First-principles data

* MgIn₂Se₄ (R3̄m, #166), ultrathin sheet, 2 layers thick: PBE+D3(BJ) reciprocal of the direction-averaged inverse hole effective mass 0.990 m_0
* B1 InN: DFT-PBE bulk modulus 158 GPa [experimental value: bulk modulus 170 GPa (rocksalt)]
* BaTa₃O₆ (R3m, #160), Hf_Ta defect, 16.7% Hf substitution: DFT-PBEsol density of states N(E) averaged over approximately EF ± 0.4 eV 0.339 states/eV per atom
* RhCu (P-6m2): DFT-PBE E_form 0.09 eV per atom
* Ga4TeSe3 (P3m1), Hg substituting for Ga (site 2 of 4), 1 in 16: PBE+D3(BJ) substitution energy 1.03 eV
* L12 La3In (Pm-3m): DFT-r2SCAN density of states N(E) averaged over approximately EF ± 0.2 eV 1.382 states/eV per atom
* TiNiSi2, (100) film, about 8 Å thick (on the ordered crystal's own axes), with Nb for the outermost Ti: DFT-r2SCAN workfunction 4.40 eV
* Sn (P6₃/mmc, #194), (0001)-oriented surface, 23.0 Å film with H-terminated surfaces: DFT-PBE workfunction 4.56 eV
* SnBiSbTe₄ (R3m, #160), ultrathin sheet, 1 layer thick: MACE-MPA-0 (machine-learned potential) (remark: doubtful: it includes the strain energy of another functional's geometry) E_form -0.24 eV per atom
* TiAsI (P3m1): LDA+SOC calculated electronic band gap 0.39 eV
* Al₂CS (R3m, #160), (112̄0)-oriented surface, d_slab = 10.4 Å: DFT-PBE average nearest-neighbor distance ⟨dNN⟩ 2.019 Å, distance between the top and bottom atomic planes of the slab 9.164 Å, closest atom–atom distance 1.848 Å
* GeC (R3̄m, #166), (112̄0)-oriented surface, d_slab = 16.3 Å: DFT-PBEsol workfunction 4.49 eV
* In₂AlP₂As (P3m1, #156), (112̄0)-oriented surface, d_slab = 8.3 Å: RPBE (remark: doubtful: it includes the strain energy of another functional's geometry) surface energy 0.46 J/m²
* Sn₂PtSSe₅ (Cm, #8), ultrathin sheet, 1 layer thick: DFT (LDA) (remark: doubtful) me* 0.64 m_0
* ordered AgMg₁.₅Zn₀.₅ (P6₃/mmc, #194): DFT-r2SCAN atomic volume 19.0 Å^3/atom
* ScZnAlO₄ (Imma, #74): rigid-ion Morse (force field) atomic volume 10.7 Å^3/atom